Computed values

r²SCAN gives Al2Ba (Imma) a lightness (L*) of 80, a CIE 1976 a* coordinate of 0.00, a b* (CIELAB color) of -4 and a colour coordinate C* (CIELAB) of 4.
r²SCAN gives LaYGa6 (P4/mmm) a lightness (L*) of 89, a CIE 1976 a* coordinate of 0.00, a b* (CIELAB color) of 0.00 and a colour coordinate C* (CIELAB) of 0.00.
r²SCAN predicts that AuIrMg2 (P4/mmm) has a lightness (L*) of 85, a CIE 1976 a* coordinate of 3, a b* (CIELAB color) of 11 and a colour coordinate C* (CIELAB) of 12.
r2SCAN+rVV10 predicts that CTe2V2 (R-3m) has a lightness (L*) of 72, a CIE 1976 a* coordinate of 12, a b* (CIELAB color) of -4 and a colour coordinate C* (CIELAB) of 13.
r²SCAN predicts that CaCuSn2 (P2_1/m) has a lightness (L*) of 77, a CIE 1976 a* coordinate of 1, a b* (CIELAB color) of 2 and a colour coordinate C* (CIELAB) of 2.
r²SCAN predicts that InPt2Rh (I-4m2) has a lightness (L*) of 83, a CIE 1976 a* coordinate of -3, a b* (CIELAB color) of 3 and a colour coordinate C* (CIELAB) of 4.
r²SCAN gives IrLa2Ni (Amm2) a lightness (L*) of 81, a CIE 1976 a* coordinate of -1, a b* (CIELAB color) of 3 and a colour coordinate C* (CIELAB) of 3.
r²SCAN predicts that GaMg2Si (P2_1/m) has a lightness (L*) of 78, a CIE 1976 a* coordinate of -4, a b* (CIELAB color) of -8 and a colour coordinate C* (CIELAB) of 9.
r²SCAN predicts that HfMnRuPt (F-43m) has a lightness (L*) of 75, a CIE 1976 a* coordinate of -1, a b* (CIELAB color) of 2 and a colour coordinate C* (CIELAB) of 2.
r²SCAN gives MgIrPdIn (F-43m) a lightness (L*) of 80, a CIE 1976 a* coordinate of -1, a b* (CIELAB color) of 7 and a colour coordinate C* (CIELAB) of 7.
r²SCAN gives Ag2PdZn5 (I4/mmm) a lightness (L*) of 85, a CIE 1976 a* coordinate of 1, a b* (CIELAB color) of 5 and a colour coordinate C* (CIELAB) of 5.
r²SCAN predicts that Cu6MgO8 (Fm-3m) has a lightness (L*) of 59, a CIE 1976 a* coordinate of 1, a b* (CIELAB color) of 2 and a colour coordinate C* (CIELAB) of 2.
r²SCAN gives AlFeIr2 (Fm-3m) a lightness (L*) of 78, a CIE 1976 a* coordinate of -2, a b* (CIELAB color) of -2 and a colour coordinate C* (CIELAB) of 3.
r²SCAN predicts that PPd5Sc (P4/mmm) has a lightness (L*) of 83, a CIE 1976 a* coordinate of -5, a b* (CIELAB color) of 7 and a colour coordinate C* (CIELAB) of 8.
r²SCAN predicts that HfZr3C2Sb2 (P3m1) has a lightness (L*) of 77, a CIE 1976 a* coordinate of 5, a b* (CIELAB color) of 6 and a colour coordinate C* (CIELAB) of 8.
r²SCAN predicts that AgLaPt (Pnma) has a lightness (L*) of 70, a CIE 1976 a* coordinate of 6, a b* (CIELAB color) of -1 and a colour coordinate C* (CIELAB) of 6.
r²SCAN predicts that Ge2Ru2Sc (I4/mmm) has a lightness (L*) of 72, a CIE 1976 a* coordinate of 2, a b* (CIELAB color) of 1 and a colour coordinate C* (CIELAB) of 2.
r²SCAN gives ordered Ta0.5Nb2.5Ru (I4/mmm) a lightness (L*) of 87, a CIE 1976 a* coordinate of -2, a b* (CIELAB color) of 6 and a colour coordinate C* (CIELAB) of 6.
r²SCAN predicts that TiNb2Rh (P4mm) has a lightness (L*) of 82, a CIE 1976 a* coordinate of 2, a b* (CIELAB color) of 7 and a colour coordinate C* (CIELAB) of 8.
r²SCAN gives Si6TaW2 (C222) a lightness (L*) of 77, a CIE 1976 a* coordinate of -1, a b* (CIELAB color) of 1 and a colour coordinate C* (CIELAB) of 1.
r²SCAN predicts that Ni2FeGe (P4/mmm) has a lightness (L*) of 85, a CIE 1976 a* coordinate of -1, a b* (CIELAB color) of 4 and a colour coordinate C* (CIELAB) of 4.
r²SCAN gives Al3Au2Ca (C2/m) a lightness (L*) of 79, a CIE 1976 a* coordinate of 7, a b* (CIELAB color) of 8 and a colour coordinate C* (CIELAB) of 11.
r²SCAN gives GaS2Sc3 (Immm) a lightness (L*) of 73, a CIE 1976 a* coordinate of 0.00, a b* (CIELAB color) of 4 and a colour coordinate C* (CIELAB) of 4.
r²SCAN gives CuMn2Ti3 (P4/mmm) a lightness (L*) of 72, a CIE 1976 a* coordinate of 4, a b* (CIELAB color) of 1 and a colour coordinate C* (CIELAB) of 5.